| Formula | Symmetry | Theory | Remark | Average electron effective mass [m0] |
|---|---|---|---|---|
| SnCaAgNaS₄ | I4̄, no. 82 | BLYP | - | 0.39 |
| TiAg₂Li₂Se₄ | C222, no. 21 | GGA-PBEsol | doubtful | 1.21 |
| Mg2HgZnTe2Se2 | Pmm2 | r²SCAN | - | 0.14 |
| SnMgPb₂Te₄ | P4mm, no. 99 | r²SCAN | doubtful | 0.31 |
| potassium lanthanum sulfide | P6₃/mmc, no. 194 | BEEF-vdW | - | 1.02 |
| Bi2Te2O7 | C2/m | BEEF-vdW | - | 0.71 |
| Mg₂CaNSb | P4/mmm, no. 123 | mTASK | - | 0.17 |
| ZnAlAsS | R3m | r²SCAN | - | 0.20 |
| SnGaAlMgAs₄ | I4̄, no. 82 | r²SCAN | - | 0.09 |
| LaCsSe₂ | P3̄m1, no. 164 | GGA-PBEsol | - | 0.58 |
| ordered CaS₀.₂₅Se₀.₅Te₀.₂₅ | P4̄m2, no. 115 | r²SCAN | - | 0.33 |
| Ga4AsP2Sb | I-4 | AM05 | - | 0.06 |